Pm-3m TiIr3(100) on F-43m CdSe(100) by r²SCAN+rVV10 with HSE06 band edges (remark: this method failed a lab check: a barrier's change between two metals on one substrate) → Schottky barrier height for electrons -0.428 eV, Schottky barrier height for holes 1.82 eV
InAlAs2(110) covered by Pt2Ge by r²SCAN with HSE06 band edges (remark: this method failed a lab check: a barrier's change between two contacts on one III–V crystal; this method failed a lab check: a barrier's change between two nitrides or other such compounds on Si or Ge) → Schottky barrier height for electrons 0.630 eV, Schottky barrier height for holes 0.730 eV
MoSi2(101) on BaZnO2(10-10) by r²SCAN+rVV10 with HSE06 band edges (remark: this method failed a lab check: a barrier's change between two metals on one substrate) → Schottky barrier height for electrons 0.855 eV, Schottky barrier height for holes 3.12 eV
Rh2P(100) on Ba3Nb2O8(01-12), lattice match 2 by r²SCAN+rVV10 with HSE06 band edges (remark: this method failed a lab check: a barrier's change between two metals on one substrate) → Schottky barrier height for electrons 2.47 eV, Schottky barrier height for holes 3.72 eV
Na(110) on Ba3GeO(010) by r²SCAN+rVV10 with HSE06 band edges (remark: this method failed a lab check: a barrier's change between two metals on one substrate) → Schottky barrier height for electrons 0.261 eV, Schottky barrier height for holes 0.319 eV
Hf3Al3C5(0001) on cubic CdS(110) by r²SCAN+rVV10 with HSE06 band edges (remark: this method failed a lab check: a barrier's change between two metals on one substrate) → Schottky barrier height for electrons 0.222 eV, Schottky barrier height for holes 1.89 eV
Al(111) on Te(10-10), lattice match 2 by r²SCAN+rVV10 with HSE06 band edges (remark: this method failed a lab check: a barrier's change between two metals on one substrate) → Schottky barrier height for electrons 0.277 eV, Schottky barrier height for holes 0.135 eV
Al(111) on Mg2Sn(111) by r²SCAN+rVV10 with HSE06 band edges (remark: this method failed a lab check: a barrier's change between two metals on one substrate) → Schottky barrier height for electrons 0.0657 eV, Schottky barrier height for holes -0.0246 eV